First-principles data

At the DFT (r2SCAN) level, InAu2Sb (space group P4/mmm) (-0.5% uniaxial strain along [100]) shows a density of states within about 0.2 eV of the Fermi level of 0.371 states/eV per atom and a mean Fermi velocity of 11.13 10⁵ m/s.

According to HSEsol, Cr2PtB2 (space group Immm) (remark: not the ground state; doubtful) has a density of states within about 0.2 eV of the Fermi level of 0.371 states/eV per atom.